bare ruthenium(0001), reaction Ru(EtCp)2 → C14H17Ru* + H* (by C-H scission; Ru(EtCp)2 = bis(ethylcyclopentadienyl)ruthenium) at a full inhibitor layer of isopropanol (bound by iPrOH → C3H7O* + ½ H2; 3.8 per nm²), less one molecule per cell,, in-plane cell area 1.57 nm² by r2SCAN+rVV10 (remark: not checked against measurements; a lower path may exist; the inhibitors move aside, over an unknown barrier; the top may be a constrained point on the way into the layer) => transition-state energy referenced to the reactants at infinite separation 0.58 eV, activation energy Ea referenced to the adsorbed state 1.49 eV, shift of the transition-state energy by the inhibitor, inhibited less uninhibited surface, each at its best site 2.87 eV
amorphous SiO2 with 4.1 OH per nm², reaction WF6 → WF5* + F* at a full inhibitor layer of acetic acid (bound by AcOH + OH* → C2H3O2* + H2O; 3.4 per nm²), 1.45 nm² cell by r2SCAN+rVV10 (remark: not checked against measurements; one patch of a glass that a learned potential made; the slab has a lower form) => transition-state energy referenced to the reactants at infinite separation 0.61 eV, activation energy Ea referenced to the adsorbed state 1.06 eV, shift of the transition-state energy by the inhibitor, inhibited less uninhibited surface, each at its best site 0.33 eV
amorphous Al2O3 with 7.2 OH per 100 Å² of surface, reaction MoOCl4 → MoOCl3* + Cl*, in-plane cell area 1.11 nm² by rev-vdW-DF2//r2SCAN+rVV10 (remark: r2SCAN+rVV10 missed its lab check on barriers; one patch of a glass that a learned potential made; the saddle may be that of another motion; the slab has a lower form) => transition-state energy referenced to the reactants at infinite separation -0.12 eV
bare copper(111), reaction [C8H17S]* + Ru(EtCp)2 → EtCp* + [C8H17S]Ru(EtCp) (Ru(EtCp)2 = bis(ethylcyclopentadienyl)ruthenium) at a full inhibitor layer of 1-octanethiol (bound by OctSH → C8H17S* + ½ H2; 6.1 per nm²), less one molecule per cell,, in-plane cell area 1.48 nm² by rev-vdW-DF2//r2SCAN+rVV10 (remark: not checked against measurements; a higher saddle may lie on the way; an inhibitor lifts off the surface, over an unknown barrier; from a constrained structure, not a true saddle; includes a rearrangement of the surface; the top may be a constrained point on the way into the layer) => transition-state energy referenced to the reactants at infinite separation 2.31 eV
amorphous Si3N4 with 4.3 NH2 and 4.3 NH per nm², reaction [C4H10O3Si]H* + MoO2Cl2 → [C4H10O3Si]MoO2Cl* + HCl at a full inhibitor layer of butyltrihydroxysilane (bound by Si(nBu)(OH)3 + NH2* → SiC4H11O3* + NH3; 3.4 per nm²), 1.16 nm² cell by ωB97M-V//r2SCAN+rVV10 (remark: not checked against measurements; an unconfirmed saddle; its edge-sharing tetrahedra may be unusually reactive; one patch of a glass that a learned potential made; the slab has a lower form) => transition-state energy referenced to the reactants at infinite separation 0.05 eV, activation energy Ea referenced to the adsorbed state 0.74 eV
bare tungsten(110), reaction Mo(NtBu)2(NMe2)2 → Mo(NtBu)2(NMe2)* + NMe2* (Mo(NtBu)2(NMe2)2 = bis(tert-butylimido)bis(dimethylamido)molybdenum) at a full inhibitor layer of trimethoxy(propyl)silane (bound by Si(nPr)(OMe)3 → SiC5H13O2* + CH2O* + ½ H2; 2.0 per nm²), in-plane cell area 1.48 nm² by rev-vdW-DF2//r2SCAN+rVV10 (remark: not checked against measurements; the inhibitors move aside, over an unknown barrier) => transition-state energy referenced to the reactants at infinite separation 2.79 eV, activation energy Ea referenced to the adsorbed state 3.55 eV, shift of the transition-state energy by the inhibitor, inhibited less uninhibited surface, each at its best site 7.54 eV
hydrogenated amorphous silicon carbonitride (a-SiCN:H, 39 at.% H, Si36N22C28H54 cell), reaction Si-CH3 + NH3 → Si-NH2 + CH4 of one molecule with one Si-CH3 bond, scission of one 1.87 Å bond chosen for its low-lying transition state, with 2 N and 2 C around the attacked silicon and 3 H and 1 Si around the leaving carbon, whose other bonds lie 109°, 110° and 114° from it by r2SCAN+rVV10 (remark: barely checked against measurements; the glass is a bond-switching model; probably about 0.2 eV too low, to judge by coupled cluster on molecules) => energy of the transition state with respect to the separated reactants (free molecule and glass) 1.52 eV, energy barrier relative to the most stable pre-reaction complex at the bond 1.81 eV
Cu2O(100) slab with 5.6 bridge-bonded OH per nm² (native Cu oxide model), reaction O-H* + HfCpCl3 → O-HfCl3* + CpH (HfCpCl3 = trichloro(cyclopentadienyl)hafnium), in-plane cell area 1.43 nm² by optB88-vdW//r2SCAN+rVV10 (remark: r2SCAN+rVV10 missed its lab check on barriers) => transition-state energy referenced to the reactants at infinite separation -0.30 eV
amorphous HfO2 with 6.7 OH per 100 Å² of surface, reaction O-H* + HfI4 → O-HfI3* + HI at a full inhibitor layer of trimethoxy(propyl)silane (bound by Si(nPr)(OMe)3 + H* → SiC5H13O2* + CH4O; 2.5 per nm²), less one molecule per cell,, in-plane cell area 1.19 nm² by ωB97M-V//r2SCAN+rVV10 (remark: not checked against measurements; from a constrained structure, not a true saddle; one patch of a glass that a learned potential made; the constraint may raise the top; the true top may be higher) => transition-state energy referenced to the reactants at infinite separation -0.31 eV, activation energy Ea referenced to the adsorbed state 1.41 eV, shift of the transition-state energy by the inhibitor, inhibited less uninhibited surface, each at its best site 1.94 eV
bare Mo(110), reaction [C5H7O2]* + Mo(NMe2)4 → NMe2* + [C5H7O2]Mo(NMe2)3* (Mo(NMe2)4 = tetrakis(dimethylamido)molybdenum) at a full inhibitor layer of acetylacetone (enol) (bound by Hacac → C5H7O2* + ½ H2; 3.3 per nm²), less one molecule per cell,, 1.54 nm² cell by r2SCAN+rVV10 (remark: not checked against measurements; an unconfirmed saddle; the reference layer relaxed to a lower form) => transition-state energy referenced to the reactants at infinite separation 2.20 eV, activation energy Ea referenced to the adsorbed state 3.12 eV
monoclinic ZrO2(-111), hydroxylated (4.5 bridging OH per nm²), reaction [C5H7O2]* + MoO2Cl2 → Cl* + [C5H7O2]MoO2Cl* at a full inhibitor layer of acetylacetone (enol) (bound by Hacac + OH* → C5H7O2* + H2O; 3.0 per nm²), in-plane cell area 1.33 nm² by optB88-vdW//r2SCAN+rVV10 (remark: not checked against measurements; an unconfirmed saddle) => transition-state energy referenced to the reactants at infinite separation 0.23 eV, activation energy Ea referenced to the adsorbed state 0.96 eV
InGaZnO4 in the amorphous state, reaction Zn-O + H2O → Zn-OH + H-O of one molecule with one Zn-O bond, one reaction site chosen for a low transition state: 1.97 Å bond, attacked Zn 4-fold coordinated by O, leaving O linked to 2 Zn and 2 In, making angles of 84°, 113° and 166° with the bond by r2SCAN on r2SCAN+rVV10 geometries (remark: barely checked against measurements; a learned potential made the glass; other bonds change too; probably about 0.2 eV too low, to judge by coupled cluster on molecules; the search is unsure in glasses with a metal; the attacked bond doesn't fully break) => energy of the transition state with respect to the separated reactants (free molecule and glass) 0.13 eV